First-principles data

formula, system, theory, remark, quadrupole coupling C_Q of ¹⁷O [MHz]
amorphous Ga-Zn-O with Ga:Zn = 1:5, "O atom (bonded to 4 Zn; 3.00 Å from the defect) at an O vacancy (charge 0; the missing O was bonded to 1 Ga and 2 Zn; nearest metals Ga at 1.5 Å, Zn at 1.5 Å, Zn at 1.8 Å, Ga at 3.1 Å and Zn at 3.2 Å)", LAK on r2SCAN geometries, such values missed their lab check; a learned potential made the glass, -1.96
amorphous In-Ga-Zn oxide (In:Ga:Zn = 3:2:1), "O atom (bonded to 1 In and 2 Ga; 3.30 Å from the defect) at an O vacancy (charge 0; the missing O was bonded to 3 In and 1 Zn; nearest metals In at 1.9 Å, Zn at 1.9 Å, In at 2.1 Å, In at 3.2 Å and Zn at 3.5 Å)", HSE06 on r2SCAN geometries, such values missed their lab check; a learned potential made the glass; it may ionize in a larger cell, 6.53